Simulation summary

According to PBE0-D3(BJ), the gas-phase reaction Mo(SiH3)F5 → MoF5 + SiH3 has a Mo-Si distance to the leaving ligand in the reactant of 2.574 Å, a total Wiberg-Mayer bond order to the leaving ligand of 0.79, a relaxed force constant of the bond that breaks of 133 N/m, a Bader charge on the leaving ligand in the reactant of 0.46 e and an electronic dissociation energy to unrelaxed fragments of 165 kJ/mol.